DFT results

compound	symmetry	case	theory	remark	result
isolated system of one neutral selenium atom and one neutral mercury atom	-	lowest state found, referenced to the free atoms	scalar-relativistic PBE0	not checked against measurements	interatomic potential energy U(r) at r = 0.35 Å 9323.5 eV; interatomic potential energy U(r) at r = 0.4 Å 6430.3 eV; interatomic potential energy U(r) at r = 0.45 Å 4541.0 eV; interatomic potential energy U(r) at r = 0.5 Å 3234.5 eV; interatomic potential energy U(r) at r = 0.6 Å 1715.3 eV; interatomic potential energy U(r) at r = 0.7 Å 985.2 eV
HfO2	Pca21, orthorhombic	Ti replacing Hf (TiHf), total magnetization (μB): 2 for q = +2, 1 for q = +1	DFT-HSE06	the same atoms are lower as another defect; such barriers missed their lab check, and real ones can be far lower	classical thermal barrier for hole capture from the 1D configuration-coordinate model, starting charge state +1 0.13 eV
reaction Mo(C6H6)* → Mo(cyclo[CCHCHCHCHCH])* + H* on Mo(111)	-	-	r²SCAN+rVV10//rev-vdW-DF2	the same calculation in rev-vdW-DF2 missed its lab check	energy barrier for the surface reaction from the adsorbed initial state 0.86 eV
3C-SiC	F-43m, cubic	P hopping between interstitial positions, path: the lowest for long-range travel, charge +1	DFT-PBEsol	a change of spin could lower the barrier; not checked against measurements	activation energy for migration 1.82 eV